Simulation summary

formula & symmetry & theory & remark & result \\
\hline
CuK₄Ge₂O₇ & P-1, triclinic & r2SCAN meta-GGA & - & ΔE_hull 38 meV per atom; E_coh 4.22 eV/atom; density 3.18 g/cm3 \\
La₂Ge₂Se & R-3m, rhombohedral & r²SCAN+rVV10 & metallic, and in good metals electrons carry most of the heat & bulk-to-shear modulus ratio 2.57; longitudinal acoustic velocity 4.04 km s⁻¹; transverse speed of sound 2.05 km s⁻¹; Debye-averaged speed of sound 2.29 km s⁻¹; θ_D 231 K; minimum lattice thermal conductivity κ_min 0.52 W m-1 K-1 \\
Ta2NbSi2 & P4/mbm & r2SCAN meta-GGA & metallic, and in good metals electrons carry most of the heat & electronic heat conductivity λ_e at 300 K by the Wiedemann–Franz–Lorenz law 16 W m-1 K-1; bulk-to-shear modulus ratio 1.71; longitudinal acoustic velocity 5.98 km s⁻¹; transverse speed of sound 3.42 km s⁻¹; Debye-averaged speed of sound 3.80 km s⁻¹; θ_D 452 K; minimum lattice thermal conductivity κ_min 1.1 W m-1 K-1 \\
GaSrGeH & P3m1, trigonal & r²SCAN shifted to the HSE06 gap & - & calculated absorption threshold measured from the band-gap energy 0.33 eV; direct absorption edge (α = 10 μm⁻¹) 1.94 eV; 589 nm absorption coefficient due to k-conserving transitions 17 per μm; photovoltaic efficiency limit of a 0.5 μm film from direct optical transitions 22.8 % \\
NdSeO₃Cl & Pnma, orthorhombic & HSE06 hybrid DFT & 4f levels left out & calculated bandgap energy 5.7 eV \\
TcCoSr₂O₆ & P-1, triclinic & r²SCAN+U & - & net magnetization 0.0 μ_B/atom \\
Rh₂La₅Ge₅ & C2/m, monoclinic & r2SCAN meta-GGA & - & L* 73; redness (a*) 0.00; CIELAB yellow-blue coordinate b* -1; CIELAB chroma C* 1 \\
Sn₂Mg₅Sr & Immm, orthorhombic & r2SCAN meta-GGA & - & C11 80.6 GPa; C12 15.6 GPa; C13 20.1 GPa; C22 89.0 GPa; C23 20.6 GPa; C33 83.0 GPa \\
Hg₃KCs₄F₁₂ & Im-3m, cubic & r2SCAN meta-GGA & - & atomic volume 20 Å³ per atom \\
ZnTlPO₄ & P2₁, monoclinic & r2SCAN meta-GGA & - & pressure derivative of the band gap -3.4 meV/GPa; calculated derivative of the band gap with respect to ln V 0.15 eV; calculated direct band gap deformation potential ∂E_g,dir/∂ln V -1.84 eV; modulus of hydrostatic compression 45.7 GPa \\
RePbO₄F & C2/m, monoclinic & r²SCAN+rVV10 shifted to the HSE06 gap & - & refractive index at 589 nm for light polarized along b 1.92; refractive index at 589 nm for light polarized along a 1.94; index of refraction at 589 nm for light polarized perpendicular to the ab-plane 1.95 \\
AgRb₂CsS₂ & Pnnm, orthorhombic & r²SCAN+SOC & - & spin-splitting energy ΔE (VB) 0.00 meV; k-linear spin-splitting coefficient of the valence band 0.00 eV Å; conduction-electron spin splitting 0.00 meV; k-linear conduction-band spin-splitting coefficient 0.00 eV Å \\
SbP₄O₁₂ & P-1, triclinic & r²SCAN shifted to the HSE06 gap & - & direct absorption edge (α = 1 μm⁻¹) 3.64 eV; calculated absorption threshold measured from the band-gap energy 0.05 eV; direct absorption edge (α = 10 μm⁻¹) 3.69 eV; 589 nm absorption coefficient due to k-conserving transitions 0.00 per μm; photovoltaic efficiency limit of a 0.5 μm film from direct optical transitions 0.7 % \\
AlZn₂Ni₂ & Imma, orthorhombic & r2SCAN meta-GGA & - & 3d orbital population per Ni atom (occupied states) 9.0; centroid of the occupied Ni 3d PDOS (E_F = 0) -2.20 eV; 3d orbital population per Zn atom (occupied states) 10; centroid of the occupied Zn 3d PDOS (E_F = 0) -7.47 eV; 3p orbital population per Al atom (occupied states) 2.8; centroid of the occupied Al 3p PDOS (E_F = 0) -4.06 eV \\
Nb8Sn & I4/mmm & r2SCAN meta-GGA & - & C11 195 GPa; C12 166 GPa; C13 137 GPa; C33 232 GPa; C44 45.3 GPa; C66 26.4 GPa \\
Ti5Zn2C3 & R-3m & r2SCAN meta-GGA & - & 3d orbital population per Ti atom (occupied states) 2.8; centroid of the occupied Ti 3d PDOS (E_F = 0) -2.30 eV; 3d orbital population per Zn atom (occupied states) 10; centroid of the occupied Zn 3d PDOS (E_F = 0) -6.82 eV; 2p orbital population per C atom (occupied states) 3.4; centroid of the occupied C 2p PDOS (E_F = 0) -3.34 eV \\
Ho₂NdNa₃Se₆ & C2/m, monoclinic & r²SCAN+rVV10 & - & CBM effective mass 0.50 mₑ \\
La3SiSb & Cmmm & r²SCAN+rVV10 & - & C44 23.8 GPa; C55 31.1 GPa; C66 33.0 GPa \\
Sr₃LiAs₂H & Pnma, orthorhombic & r2SCAN meta-GGA & - & zz component of the Li electric-field-gradient tensor in its principal axis system 0.174 ×10²¹ V/m²; (V_xx − V_yy)/V_zz at the Li site 0.12; magnitude of e²qQ/h at the Li site 0.168 MHz; highest NQR transition frequency for Li 0.084 MHz; zz component of the H electric-field-gradient tensor in its principal axis system -0.025 ×10²¹ V/m²; (V_xx − V_yy)/V_zz at the H site 0.11 \\
PdMn₂O₆ & C2/m, monoclinic & r²SCAN+U+rVV10 & - & shear modulus 50.7 GPa; E 126 GPa; negative ratio of transverse to axial strain 0.24; density 5.34 g/cm3; modulus of hydrostatic compression 47.7 GPa; universal elastic anisotropy (A_U) 9.8 \\
CoGaF5 & C2/c & r²SCAN+U & - & net magnetization 0.0 μ_B/atom \\
Nb₂Se₃ & P2₁/m, monoclinic & r2SCAN meta-GGA & - & ω_p 1.67 eV; root-mean-square Fermi velocity 2.44 ×10⁵ m/s; λ × ρ_0 48.8 ×10⁻¹⁶ Ω m²; minimum plasma frequency 1.19 eV; maximum Drude plasma frequency 2.23 eV; ρλ product along the best axis 31.2 ×10⁻¹⁶ Ω m² \\
Ba3Pt2Zn & Pnma & r2SCAN meta-GGA & - & maximum ρλ over the transport axes 82.5 ×10⁻¹⁶ Ω m² \\
IrMnZr₂ & P4/mmm, tetragonal & r2SCAN meta-GGA & - & magnitude of the spin contribution to the zirconium magnetic moment in the presence of SOC 0.42 Bohr magnetons; magnitude of the spin contribution to the manganese magnetic moment in the presence of SOC 3.46 Bohr magnetons \\